Simulation summary

[r2SCAN + T-matrix] rock-salt MgO, As replacing O (AsO), in the q = -1 charge state (remark: not checked against measurements; the defect's scattering is probably a little low; a charged defect's resonance can depend on the cell's size): lowest resonant phonon-scattering frequency, sharp or broad, from the scattering phase shifts = 4.8 THz
[r2SCAN + T-matrix] wurtzite GaN (No. 186), O interstitial (O_i), in the q = -2 charge state (remark: not checked against measurements; the defect's scattering is probably a little low; a charged defect's resonance can depend on the cell's size): lowest resonant phonon-scattering frequency, sharp or broad, from the scattering phase shifts = 3.7 THz
[PBEsol (partly with r2SCAN force constants) + T-matrix] 4H-SiC, Pd replacing Si (PdSi), 4H structure, defect on Si_h with net charge -1 and 3 unpaired electrons (remark: not checked against measurements; the defect's scattering is probably a little low; a charged defect's resonance can depend on the cell's size; leaves out scattering by the defect's spin or reorientation; from a small supercell, whose images affect the defect strongly): lowest resonant phonon-scattering frequency, sharp or broad, from the scattering phase shifts = 3.7 THz
[PBEsol (partly with r2SCAN force constants) + T-matrix] diamond cubic Si, B interstitial (B_i), in the q = +1 charge state (remark: not checked against measurements; from a small supercell, whose images affect the defect strongly): lowest resonant phonon-scattering frequency, sharp or broad, from the scattering phase shifts = 6.3 THz